Calculated properties

We ran a fit to the RPA's screening (on r2SCAN's bands) on Sr₂BeAs₂ [Pmmn] and found that its range-separation parameter is 1.19 Å⁻¹. When HgZn2Si3As6 [Pna21] is calculated with a fit to the RPA's screening (on r2SCAN's bands), the range-separation parameter is 1.21 Å⁻¹. We ran a fit to the RPA's screening (on r2SCAN's bands) on CuAl3PN5 [C2221] and found that its range-separation parameter is 1.42 Å⁻¹. When Ba₈O(O₂)₇ [C2/m] is calculated with a fit to the RPA's screening (on r2SCAN's bands), the range-separation parameter is 1.39 Å⁻¹. We ran a fit to the RPA's screening (on r2SCAN's bands) on RuSbS [Pbca] and found that its range-separation parameter is 1.40 Å⁻¹. We ran a fit to the RPA's screening (on r2SCAN's bands) on BaSrCaH₂S₂ [I4mm] and found that its range-separation parameter is 1.22 Å⁻¹. When SrAg₂SiS₄ [I222] is calculated with a fit to the RPA's screening (on r2SCAN's bands), the range-separation parameter is 1.29 Å⁻¹. When Pd2S3 [Pmmn] is calculated with a fit to the RPA's screening (on r2SCAN's bands), the range-separation parameter is 1.27 Å⁻¹. We ran a fit to the RPA's screening (on r2SCAN's bands) on Sr2Ta2O7 [Cmcm] and found that its range-separation parameter is 1.38 Å⁻¹. When BaZn(PO₄)F [P2₁/c] is calculated with a fit to the RPA's screening (on r2SCAN's bands), the range-separation parameter is 1.39 Å⁻¹. When LiCuAl₂S₄ [P2₁] is calculated with a fit to the RPA's screening (on r2SCAN's bands), the range-separation parameter is 1.25 Å⁻¹. We ran a fit to the RPA's screening (on r2SCAN's bands) on Lu₇GeNb₇WO₃₂ [P2] and found that its range-separation parameter is 1.42 Å⁻¹. When Cu₄PSe₄I [I4̄] is calculated with a fit to the RPA's screening (on r2SCAN's bands), the range-separation parameter is 1.23 Å⁻¹. We ran a fit to the RPA's screening (on r2SCAN's bands) on Y₂HfS₅ [Pnma] and found that its range-separation parameter is 1.34 Å⁻¹. We ran a fit to the RPA's screening (on r2SCAN's bands) on TiSn₄Ge₃O₁₂ [R3̄] and found that its range-separation parameter is 1.26 Å⁻¹. We ran a fit to the RPA's screening (on r2SCAN's bands) on Na₂HgSiO₄ [Pc] and found that its range-separation parameter is 1.29 Å⁻¹. We ran a fit to the RPA's screening (on r2SCAN's bands) on Al2W3N6 [P63/mcm] and found that its range-separation parameter is 1.49 Å⁻¹. We ran a fit to the RPA's screening (on r2SCAN's bands) on lithium metathioborate (LiBS₂) [I4̄2d] and found that its range-separation parameter is 1.31 Å⁻¹. When NaAlTe₂ [I4/mcm] is calculated with a fit to the RPA's screening (on r2SCAN's bands), the range-separation parameter is 1.13 Å⁻¹. We ran a fit to the RPA's screening (on r2SCAN's bands) on chalcopyrite cadmium tin diphosphide and found that its range-separation parameter is 1.20 Å⁻¹. When CuAlSi2N4 [I-4] is calculated with a fit to the RPA's screening (on r2SCAN's bands), the range-separation parameter is 1.45 Å⁻¹. When Rb₂MgHfO₂F₄ [P4/mmm] is calculated with a fit to the RPA's screening (on r2SCAN's bands), the range-separation parameter is 1.42 Å⁻¹. When ordered K₀.₅Li₀.₅Ba₀.₅Sr₀.₅H₃ [F4̄3m] is calculated with a fit to the RPA's screening (on r2SCAN's bands), the range-separation parameter is 1.17 Å⁻¹. We ran a fit to the RPA's screening (on r2SCAN's bands) on MgS2O7 [P-1] and found that its range-separation parameter is 1.40 Å⁻¹.